Calculated properties

At the AM05 level, GaZr₃N (Cmcm, no. 63) (-2% [001] uniaxial strain) shows a N(E) within ~0.2 eV of EF of 0.618 states/eV per atom.
At the DFT (LDA) level, Mn (Pm-3n) shows a N(E) within ~0.2 eV of EF of 1.741 states/eV per atom.
At the BEEF-vdW level, Ba₃GeAlSn₂ (Imm2, no. 44) shows a N(E) within ~0.2 eV of EF of 0.503 states/eV per atom.
According to r²SCAN+D3(BJ), La2InTe (Cmcm) has a N(E) within ~0.2 eV of EF of 0.641 states/eV per atom.
At the HISS level, Ir3Ge (Pm-3m) shows a N(E) within ~0.2 eV of EF of 0.888 states/eV per atom, an average band velocity magnitude at EF of 2.561 10⁵ m/s, a Voigt–Reuss–Hill shear modulus of 104.6 GPa, a Young's modulus (Voigt–Reuss–Hill average) of 283.6 GPa, an elastic stiffness c11 of 396.4 GPa and an elastic stiffness c12 of 293.5 GPa.
According to SCAN, Li₅Mg (P-62m, no. 189) has a N(E) within ~0.2 eV of EF of 0.423 states/eV per atom.
According to AM05, ordered Sc₂S₀.₅Se₂.₅ (C2/m, no. 12) has a N(E) within ~0.2 eV of EF of 0.137 states/eV per atom.
At the WC level, NiNb₅ (Cmmm, no. 65) (+2% [001] uniaxial strain) shows a N(E) within ~0.2 eV of EF of 1.032 states/eV per atom.
At the DFT-PBEsol level, LaYFe2CGe2 (Cm) (+1% uniaxial strain along [100]) shows a N(E) within ~0.2 eV of EF of 0.541 states/eV per atom, an E(ε) − E(0) of 1.040 meV/atom and an axial stress under uniaxial loading (tensile positive) of 2.090 GPa.
According to DFT-HSE06, MnRh₅ (P-3m1, no. 164) has a N(E) within ~0.2 eV of EF of 0.727 states/eV per atom, a spin polarization P close to the Fermi level of 15.15 % and a largest on-site spin moment of 4.197 μ_B.
At the DFT-r2SCAN level, W₅Ta₂ (C2/m, no. 12) (under biaxial strain of +3% in the (001) plane) shows a N(E) within ~0.2 eV of EF of 0.400 states/eV per atom, an E(ε) − E(0) of 42.07 meV/atom and an avg. in-plane stress (+ = tension) of 13.18 GPa.
At the HSE12s level, ZrV2N (P4/nmm) shows a N(E) within ~0.2 eV of EF of 0.664 states/eV per atom.
According to DFT-PBEsol, V₂W₅ (I4/mmm, no. 139) (constrained to the Nb₅V₂ lattice) has a N(E) within ~0.2 eV of EF of 0.562 states/eV per atom.
According to DFT-r2SCAN, AlFe₆Ge₂ (P-62m, no. 189) has a N(E) within ~0.2 eV of EF of 0.457 states/eV per atom, a spin polarization P close to the Fermi level of -52.30 % and a largest on-site spin moment of 2.760 μ_B.
According to optB88-vdW, Ti2Pd3NiGe3 (Amm2) (-1.5% biaxial strain in the (001) plane) has a N(E) within ~0.2 eV of EF of 0.930 states/eV per atom.
According to DFT-PBEsol, TiTaRe2Mo2 (Imm2) has a N(E) within ~0.2 eV of EF of 1.120 states/eV per atom.